crystal & method & remark & thermochemical reaction threshold ΔE(0 K) [eV] \\
\hline
F⁻ production by DEA to gas-phase BiF$_5$ with BiF$_4$ as the neutral fragment & CCSD(T)//ωB97X-D3(BJ) & not checked against measurements & -0.38 \\
gas-phase dissociative ionization e⁻ + TaCl4(OtBu) → TaCl3(OtBu)⁺ + Cl + 2 e⁻ & r2SCAN-D4//ωB97X-D3(BJ) & not checked against measurements & 10.08 \\
the gas-phase ion-pair formation e⁻ + InCl(NH2) → In(NH2)⁺ + Cl⁻ + e⁻ & B2GP-PLYP-D3(BJ)//ωB97X-D3(BJ) & not checked against measurements & 6.53 \\
the gas-phase dissociative electron attachment e⁻ + NbEtF4 → NbF4⁻ + C2H5 & B2GP-PLYP-D3(BJ)//ωB97X-D3(BJ) & not checked against measurements & 0.65 \\